Computed values

According to scalar-relativistic MP2, an isolated pair of neutral N and Ti atoms (lowest electronic state found, relative to the separate atoms) (remark: not checked against measurements) has a potential energy of interaction with the atoms 0.8 Å apart of 61.52 eV, a potential energy of interaction with the atoms 0.9 Å apart of 31.95 eV, a potential energy of interaction with the atoms 1 Å apart of 15.55 eV, a potential energy of interaction with the atoms 1.1 Å apart of 6.098 eV, a potential energy of interaction with the atoms 1.2 Å apart of 0.425 eV and a potential energy of interaction with the atoms 1.3 Å apart of -3.022 eV.